Calculated properties

C<sub>2</sub>As<sub>2</sub>F<sub>12</sub>N<sub>2</sub>Te<sub>4</sub> (space group P2<sub>1</sub>/c, no. 14) (at 0.5 GPa) was studied in MS0 (remark: doubtful), where its electron effective mass equals 3.10 m0.
In<sub>2</sub>Au<sub>2</sub>Sb (space group P3m1, no. 156) (at 1 GPa) was studied in revTPSS, where its DOS within ~0.2 eV of E<sub>F</sub> equals 0.397 states/eV per atom.